Simulation summary

## wurtzite MgO (P63mc), (11-20) surface, 8.3 Å film
vdW-DF-C09 results
remark: doubtful: it includes the strain energy of another functional's geometry
surface energy: 1.71 J/m²
experiment: MgO (Fm-3m): mean surface energy 1.04 J/m² (powder, smoke particles, heat of solution)

## InAl3C3 (P-6m2, #187), Sn-on-In substitution, on 1 of 4 sublattice sites
DFT-PBE results
remark: doubtful: it includes the strain energy of another functional's geometry
substitution energy: 0.02 eV

## rutile GeO2 (P42/mnm), (001) surface, 7.2 Å film
revTPSS results
calculated band gap: 0.86 eV
experiment: bulk GeO2 (rutile, P42/mnm): band gap 4.68 eV

## Rh2Co7Ag3 (P3m1, #156)
DFT-PBE results
remark: doubtful: it includes the strain energy of another functional's geometry
formation energy: 0.21 eV per atom

## In4P3Sb (P-43m, #215)
DFT-PBEsol results
volume: 27.6 Å³ per atom

## C54-titanium disilicide, neutral Si-site vacancy, 36-atom supercell at -3% (010) epitaxial strain
DFT-r2SCAN results
density of states within about 0.4 eV of the Fermi level: 0.390 states/eV per atom

## MoPAs (Cmc21, #36), (110) facet, slab thickness = 12.4 Å
DFT-PBE results
density of states within about 0.2 eV of the Fermi level: 0.511 states/eV per atom

## K2RbBi (Fm-3m, #225)
DFT-r2SCAN results
formation energy: -0.51 eV per atom